Compound & Symmetry & Case & Method & Remark & Result \\
\hline
orthorhombic NiGe (0 1 0) & - & 6.9 Å thick film & GGA-PBEsol & - & near-Fermi-level density of states (DOS, window half-width ≈ 0.4 eV) 0.524 states/eV per atom \\
Ni & - & Ru$_{Ni}$ center, 1 out of 27 & GGA-PBE & - & unit cell dimension a 3.534 Å; ⟨d$_{NN}$⟩ (dopant site, 12-fold coordination) 2.510 Å; ΔV/V (per-atom volumes) 1.312 % \\
Pt2 Th1 & Fd$\bar{3}$m, no. 227 & V$_{Th}^{×}$ center, 24-site supercell & GGA-PBEsol & - & near-Fermi-level density of states (DOS, window half-width ≈ 0.4 eV) 0.583 states/eV per atom \\
Na3Bi & Fm-3m & (110) surface, 8.1 Å film & r2SCAN meta-GGA & - & mean nearest-neighbour distance 3.154 Å; height difference between the highest and lowest nuclei in the film 5.785 Å; closest atom–atom distance 3.083 Å \\
Al1 Hf2 Zr1 & Pmm2, no. 25 & Sc$_{Hf}$ center (next to 4 Al, 6 Hf and 2 Zr), 1 out of 16 & DFT-LDA & - & near-Fermi-level density of states (DOS, window half-width ≈ 0.4 eV) 0.935 states/eV per atom \\
ordered Ta$_{0.5}$Nb$_{0.5}$Ru (1 1 0) & P4/mmm, no. 123 & 8.7 Å thick film & GGA-PBE & - & vacuum work function 4.64 eV \\
willemite-II Si3N4 & I-43d & Ga substituting for Si, 1 in 12 & GGA-PBEsol & doubtful & net magnetic moment of the simulation cell (spin only) 0.000 μB; largest local magnetic moment (spin contribution) 0.000 μB \\
1T-TiSe2 & P-3m1 & sheet, 3 layers & DFT-LDA & - & near-Fermi-level density of states (DOS, window half-width ≈ 0.2 eV) 0.301 states/eV per atom \\